Formula; Symmetry; System; Functional; Static permittivity, as AMSET was given it; Polar phonon's effective energy [meV]
ZnGa₂GeN₄; I4̄2m, #121; -; phonons at Γ and the response to a field (r²SCAN); 10.0; 87
SiTeS; P2₁/c, #14; -; phonons at Γ and the response to a field (r²SCAN); 6.3; 46
Ga₂SbP; I4̄2d, #122; -; phonons at Γ and the response to a field (r²SCAN+rVV10); 13.8; 39
GeS2; P42/nmc; temperature: 300, carriers: holes, doping: 19; phonons at Γ and the response to a field (r²SCAN+rVV10); 8.5; 35